First-principles data

Task: estimate the HSE06 result for a (110)-oriented Al4GaN5 surface (space group No. 87) (9.1 Å film).
Answer: calculated smallest direct gap 3.402 eV

Task: estimate the N12-SX result for LiRbO (space group No. 62).
Answer: calculated smallest direct gap 4.017 eV

Task: estimate the PBEsol result for a (100)-oriented Bi2SnBa2 surface (space group No. 36) (9.4 Å film).
Answer: calculated smallest direct gap 0.528 eV

Task: estimate the HSE12+SOC result for a 2D sheet of Bi2Sb4S4Te5 (space group No. 8) (2 layers).
Answer: calculated smallest direct gap 0.351 eV